{"formula": "CH3C(O)OOH + SiH(GeH3)3 → CH3COOH + Si(OH)(GeH3)3 (in water)", "case": "undissociated molecules at 1 mol/L in pure water, no explicit solvent", "xc": "PBE0-D3(BJ)/SMD//B3LYP-D4", "remark": "checked against only a few measurements", "reaction Gibbs energy Δ_rG at 25 °C [kJ mol⁻¹]": -391.2}
{"formula": "reaction Co(acac)2(g) + 11 H2(g) → Co(s) + 2 CH3CHCH2(g) + 4 CH4(g) + 4 H2O(g)", "case": "acac: acetylacetonate", "xc": "ωB97M-V with measured sublimation enthalpies", "remark": "this method missed its lab check", "ΔH(298 K) of reaction [eV]": -5.14}
{"formula": "the gas-phase dissociative ionization e⁻ + HfF4(py) → HfF3(py) + F⁺ + 2 e⁻", "case": "py: pyridine", "xc": "PBE0-D3(BJ)//ωB97X-D3(BJ)", "remark": "not checked against measurements", "thermodynamic energy threshold E_thr at 0 K [eV]": 23.77}
{"formula": "Si(110) surface with all other sites capped by H", "case": "band of the bend of SiH bonded to three Si (2 modes per cell) at the reacting site before the step SiH2Cl* → SiH* + HCl(g) (at two bonded surface atoms (Ge-SiH2Cl and Ge-H)), 1.3 nm² cell", "xc": "r2SCAN+rVV10", "remark": "not checked against measurements; this method's intensities are noisy on Si and Ge, and weak ones by twofold or more", "absolute IR intensity A per cell (E-field perpendicular to the surface) [km/mol]": 1.7}
{"formula": "α-cristobalite SiO2(101) with 4.9 single silanols per nm²", "case": "band of the C-C stretch of CH3 bonded to C (mixed with the rock of CH3 bonded to C; 2 modes per cell) at the reacting site after the step O-H* + Mo(NtBu)2(NMe2)2 → O-Mo(NtBu)2(NMe2)* + HNMe2, 1.6 nm² cell", "xc": "GGA-PBEsol", "remark": "not checked against measurements; the product may have lower forms; rough, from few k-points", "infrared intensity per cell, sum of the two in-plane polarizations [km/mol]": 47}
{"formula": "thermal ALD of Rh on Rh(111) from Rh(MeCp)(chd), then HCHO", "case": "doses: 10 Pa for 2 s then 100 Pa for 10 s, with 5 s purges, chd: 1,3-cyclohexadiene", "xc": "a mean-field microkinetic model on optB88-vdW//rev-vdW-DF2 (worse than guessing on published processes)", "remark": "this model missed its lab check; the model has no sink for the precursor's carbon, so any that stays limits growth; self-limited growth, with solid C favoured", "net Rh deposition per ALD cycle at 400 °C [atoms/nm²]": 0.32}
{"formula": "zinc blende Ga0.75Sc0.25N with Y on 8.33% of the cation sites", "case": "stress-free, one quasi-random Ga32Sc12Y4N48 cell", "xc": "HSE06 on r2SCAN+rVV10 geometries", "remark": "this method missed its lab check", "calculated band gap E_g (counting any defect levels) [eV]": 3.44}
{"formula": "bare (101) surface of anatase TiO2", "case": "ordered monolayer of the sulfonic acid C12H26O3S (R-SO3H → RSO3* + H*, R = dodecyl, H* on a surface anion), 2.58 molecules per nm², 1 per cell", "xc": "optB88-vdW on rev-vdW-DF2 geometries", "remark": "this kind of calculation missed its lab check; such changes were mostly too negative", "ΔWF upon coating (vacuum-level offset, band bending not included) [eV]": -0.14}